First-principles data

1. gas-phase DI process e⁻ + Ta(OH)4 → 2e⁻ + Ta(OH)3⁺ + OH: B2GP-PLYP-D3(BJ)//ωB97X-D3(BJ) (remark: not checked against measurements) thermochemical threshold at 0 K 10.66 eV
2. gas-phase dissociation Si(vinyl)2⁺ → Si(vinyl) + C2H3⁺: ωB97M-V//ωB97X-D3(BJ) (remark: not checked against measurements) dissociation energy D_0 4.41 eV